* reaction Mo(N(CH3)2)* → Mo(CH3NCH2)* + H* on Mo/N-terminated β-Mo2N(001): RPBE//rev-vdW-DF2 (remark: this method puts whole depositions too far uphill) reaction energy with each species adsorbed separately 0.14 eV
* reaction Ru(cod)(CO)3(g) + 8 (CH3)2NNH2(g) → Ru(s) + 8 CH3NCH2(g) + 8 HCN(g) + 3 CO(g) + 14 H2(g), cod: 1,5-cyclooctadiene: CCSD(T) with measured sublimation enthalpies enthalpy of reaction at 298 K 11.16 eV
* (2×1) Si(100) with one hydrogen atom chemisorbed on each atom of the surface dimers, etch step (*Si)2(*SiH)SiBr + HCl(g) → (*Si)2SiBrCl + *SiH2 (HCl breaking the Si-Si dimer bond), in-plane cell area of 1.18 nm²: r2SCAN+rVV10 ZPE correction to the reaction energy (separated reactants → product) 0.08 eV
* bixbyite In2O3 in Ia-3, O self-interstitial complexed with an O self-interstitial (O_i–O_i), charge -2, atom: O with 1 O at 1.50 Å and 2 In at 2.09 to 2.14 Å, part of the defect: r2SCAN ΔSCF (remark: such values missed their lab check) change in oxygen 1s binding energy from its perfect-crystal value 1.00 eV, initial-state term of ΔEB(O 1s) (defective minus perfect crystal) 0.54 eV, ΔEB(O 1s) due to final-state effects (vs. the pristine host) 0.46 eV
* AlF3 in amorphous form, reaction AlH* + F* + H2(g) → AlH2* + HF(g) at a top Al atom (originally bonded to 5 F), cell area 1.39 nm²: rev-vdW-DF2//r2SCAN+rVV10 (remark: not checked against measurements; a state may be metastable; one site of one small amorphous model) reaction energy of the ligand's uptake 2.08 eV
* HfCl4 adsorbed on α-quartz SiO2(0001) with 9.7 F per nm², coverage 0.70 per nm², intact: r2SCAN+rVV10 Bader net charge on the adsorbed molecule or its fragments 0.03 e, change in vacuum level on adsorption 0.32 eV
* MoSi2 in I4/mmm, free-standing 1.36 nm thick (110) film, 6 atomic layers, 300 K, current along [1-10]: PBEsol on rescaled r2SCAN geometries (remark: not checked against measurements) ballistic conductance divided by width (Gb/W) 6.44 G₀/nm, ballistic conductance normalised to cross-sectional area 0.368 ×10¹⁵ S/m², ballistic conductance per unit area relative to bulk 3.03, σ/σ_bulk (same constant τ) 1.95
* amorphous In-Ga-Zn oxide (In:Ga:Zn = 4:2:3), O atom (neighbours Zn at 2.05 Å (which has 4 O), In at 2.14 Å (5 O), In at 2.17 Å (6 O), In at 2.27 Å (5 O); 2.54 Å from the defect) at an O vacancy (charge 0; the missing O was bonded to 3 In and 1 Zn; nearest metals In at 1.7 Å, In at 2.1 Å, Zn at 2.4 Å, In at 2.7 Å and Zn at 3.1 Å): HSE06 on r2SCAN geometries (remark: such values missed their lab check; a learned potential made the glass; it may ionize in a larger cell) ¹⁷O quadrupolar coupling constant C_Q -2.66 MHz, asymmetry parameter of the nuclear quadrupole interaction 0.61